{"compound": "monoclinic CaSb2H2F14", "space_group": "P21/c", "method": "r²SCAN", "mass density [g/cm3]": 3.41, "energy above the lowest-energy combination of other phases [meV atom⁻¹]": -9, "atomization energy per atom [eV/atom]": 3.89}
{"compound": "tetragonal SrAu5In", "space_group": "I-4m2", "method": "r2SCAN+rVV10", "mass density [g/cm3]": 13.83, "energy above the lowest-energy combination of other phases [meV atom⁻¹]": -19, "atomization energy per atom [eV/atom]": 3.85, "DOS at EF [per eV per atom]": 0.26}
{"compound": "orthorhombic ordered Mg0.75Zn0.25Se", "space_group": "Pmn21", "method": "r²SCAN", "mass density [g/cm3]": 3.72, "energy above the lowest-energy combination of other phases [meV atom⁻¹]": 10, "atomization energy per atom [eV/atom]": 3.40}
{"compound": "orthorhombic Sc2NiSi3", "space_group": "Pmmn", "method": "r²SCAN", "mass density [g/cm3]": 4.07, "energy above the lowest-energy combination of other phases [meV atom⁻¹]": 7, "atomization energy per atom [eV/atom]": 5.24, "DOS at EF [per eV per atom]": 0.34}
{"compound": "monoclinic Mg2V4O9", "space_group": "Cc", "method": "r2SCAN+U", "mass density [g/cm3]": 4.39, "energy above the lowest-energy combination of other phases [meV atom⁻¹]": 34}
{"compound": "monoclinic silicon(IV) selenide (SiSe2)", "space_group": "P21/c", "experimental value": "SiSe2 (phase not stated): density = 3.665 g/cm³", "method": "r2SCAN+D4", "mass density [g/cm3]": 3.83, "energy above the lowest-energy combination of other phases [meV atom⁻¹]": -288}
{"compound": "orthorhombic Ta4Ni9Cu3", "space_group": "Pmm2", "method": "PBEsol", "mass density [g/cm3]": 12.35, "energy above the lowest-energy combination of other phases [meV atom⁻¹]": 20, "DOS at EF [per eV per atom]": 0.47}
{"compound": "triclinic Pd4Ag7Au", "space_group": "P-1", "method": "r2SCAN+rVV10", "mass density [g/cm3]": 11.83, "energy above the lowest-energy combination of other phases [meV atom⁻¹]": 9, "atomization energy per atom [eV/atom]": 3.73, "DOS at EF [per eV per atom]": 0.27}